DFT results

Task: estimate the r2SCAN meta-GGA result for Al₂Ag₆Mg in C2/c.
Answer: ρ × λ (worst axis) 13.4 ×10⁻¹⁶ Ω m²

Q: What does r2SCAN+rVV10 shifted to the HSE06 gap give for Np₂RbCl₆ in P1̄?
A: The real part of the refractive index at 589 nm with the electric field 13° off the b axis is 1.81, the refractive index at 589 nm in a direction 35° from the a axis is 1.89 and the index of refraction at 589 nm for light polarized 10° from the c-axis is 2.12.

Q: What does r2SCAN+rVV10 give for Cs2MnP2Se6 in P21/c?
A: The Mn quadrupolar coupling constant CQ (absolute value) is 8.17 MHz, the max. NQR freq. (Mn) is 2.34 MHz, the Vzz(P) is -0.80 ×10²¹ V/m² and the ηQ(P) is 0.22.

Task: estimate the r2SCAN meta-GGA result for Sn₂Au₄AgBa in R3̄m (remark: metallic, and in good metals electrons carry most of the heat).
Answer: Pugh's ductility index (B/G) 4.12, longitudinal speed of sound 2.76 km/s, transverse speed of sound 1.18 km/s, mean sound speed 1.34 km/s, Debye characteristic temperature 138 K and minimum lattice thermal conductivity κ_min 0.35 W/m-K